Simulation summary

Crystal  Space group  System  Functional  Remark  Result
Bi₄O₇  P-1  -  r2SCAN with independent particles and HSE06's gap, where absorption reaches 1 per μm  by direct transitions alone, 0.21 eV above the indirect gap  photon energy at which absorption reaches 1 per μm 2.61 eV
MgHfN₂  I4₁/amd  -  r2SCAN with independent particles and HSE06's gap, where absorption reaches 1 per μm  1.19 eV above the gap  photon energy at which absorption reaches 1 per μm 2.99 eV
ilmenite-type ZnMnO₃  -  -  r2SCAN with independent particles and HSE06's gap, where absorption reaches 1 per μm  by direct transitions alone, 0.06 eV above the indirect gap  photon energy at which absorption reaches 1 per μm 3.42 eV
Sr₃Ga₂As₄  C2/c  gap: own, wavelength: 1550, thickness: 500  r2SCAN with independent particles and r2SCANh's gap, where absorption reaches 1 per μm  by direct transitions alone, 0.46 eV above the indirect gap  photon energy at which absorption reaches 1 per μm 1.99 eV
ordered BeTe₀.₆Se₀.₄  C2  -  r2SCAN with independent particles and HSE06's gap, where absorption reaches 1 per μm  by direct transitions alone, 1.20 eV above the indirect gap  photon energy at which absorption reaches 1 per μm 4.04 eV
Cs2RuO4  Pnma  gap: HSE06, wavelength: 589, thickness: 200  r2SCAN with independent particles and HSE06's gap, where absorption reaches 1 per μm  -  photon energy at which absorption reaches 1 per μm 2.72 eV
CdTi(BO₃)₂  R-3  -  r2SCAN with independent particles and HSE06's gap, where absorption reaches 1 per μm  by direct transitions alone, 0.18 eV above the indirect gap  photon energy at which absorption reaches 1 per μm 4.69 eV
monoclinic lanthanum monosilicate  -  gap: own, wavelength: 589, thickness: 500  r2SCAN with independent particles and r2SCAN0's gap, where absorption reaches 1 per μm  by direct transitions alone, 0.18 eV above the indirect gap  photon energy at which absorption reaches 1 per μm 7.46 eV
cadmium silicon diphosphide chalcopyrite  -  -  r2SCAN with independent particles and HSE06's gap, where absorption reaches 1 per μm  0.71 eV above the gap  photon energy at which absorption reaches 1 per μm 2.69 eV
Sr2Hf3O8  C2/m  gap: own, wavelength: 589, thickness: 500  r2SCAN with independent particles and r2SCAN's gap, where absorption reaches 1 per μm  by direct transitions alone, 0.30 eV above the indirect gap  photon energy at which absorption reaches 1 per μm 5.15 eV
La₂Fe₂Se₅  Cmc2₁  gap: own, wavelength: 589, thickness: 500  r2SCAN with independent particles and r2SCAN's gap, where absorption reaches 1 per μm  -  photon energy at which absorption reaches 1 per μm 0.47 eV
monoclinic double perovskite strontium yttrium niobate  -  gap: HSE06, wavelength: 589, thickness: 500  r2SCAN with independent particles and HSE06's gap, where absorption reaches 1 per μm  by direct transitions alone, 0.20 eV above the indirect gap  photon energy at which absorption reaches 1 per μm 5.12 eV
stibioclaudetite (SbAsO3)  P21/c  -  r2SCAN with independent particles and HSE06's gap, where absorption reaches 1 per μm  by direct transitions alone, 0.12 eV above the indirect gap  photon energy at which absorption reaches 1 per μm 4.58 eV
8H-SiC  P63mc  -  r2SCAN+rVV10 with independent particles and HSE06's gap, where absorption reaches 1 per μm  by direct transitions alone, 1.71 eV above the indirect gap  photon energy at which absorption reaches 1 per μm 4.36 eV
inverse spinel nickel gallium oxide  Imma  -  r2SCAN+U with independent particles and r2SCAN+U's gap, where absorption reaches 1 per μm  1.40 eV above the gap  photon energy at which absorption reaches 1 per μm 3.44 eV
ThOTe  P4/nmm  gap: own, wavelength: 589, thickness: 500  r2SCAN with independent particles and HSEsol's gap, where absorption reaches 1 per μm  0.74 eV above the gap  photon energy at which absorption reaches 1 per μm 1.38 eV
Ta2O5  Pmmn  gap: HSE06, wavelength: 589, thickness: 500  r2SCAN with independent particles and HSE06's gap, where absorption reaches 1 per μm  by direct transitions alone, 0.95 eV above the indirect gap  photon energy at which absorption reaches 1 per μm 4.84 eV
Te2Se  P63mc  -  r2SCAN with independent particles and HSE06's gap, where absorption reaches 1 per μm  by direct transitions alone, 0.14 eV above the indirect gap  photon energy at which absorption reaches 1 per μm 0.73 eV
chalcopyrite lithium aluminum ditelluride  -  -  r2SCAN with independent particles and HSE06's gap, where absorption reaches 1 per μm  0.51 eV above the gap  photon energy at which absorption reaches 1 per μm 3.63 eV
xanthiosite (nickel orthoarsenate)  P2₁/c  gap: own, wavelength: 589, thickness: 50  r2SCAN+U with independent particles and r2SCAN+U's gap, where absorption reaches 1 per μm  0.67 eV above the gap  photon energy at which absorption reaches 1 per μm 3.90 eV
K2NiF4-type dibarium stannate  -  gap: HSE06, wavelength: 589, thickness: 500  r2SCAN with independent particles and HSE06's gap, where absorption reaches 1 per μm  by direct transitions alone, 0.39 eV above the indirect gap  photon energy at which absorption reaches 1 per μm 4.84 eV
rhombohedral perovskite lanthanum aluminum oxide  -  -  r2SCAN with independent particles and HSE06's gap, where absorption reaches 1 per μm  0.44 eV above the gap  photon energy at which absorption reaches 1 per μm 5.91 eV
LiBiSi₂O₆  C2/c  -  r2SCAN with independent particles and HSE06's gap, where absorption reaches 1 per μm  -  photon energy at which absorption reaches 1 per μm 5.15 eV
Cd2ZnSe2S  Cmc21  -  an independent-particle absorption spectrum (r2SCAN+rVV10, shifted to G0W0's gap)  -  photon energy at which absorption reaches 1 per μm 2.31 eV; long-wave birefringence by independent particles 0.015; spread of the onset of absorption between polarisations 0.12 eV; long-wave refractive index by independent particles 2.38; electronic permittivity by independent particles 5.66; calculated height of the onset of absorption above the band gap 0.06 eV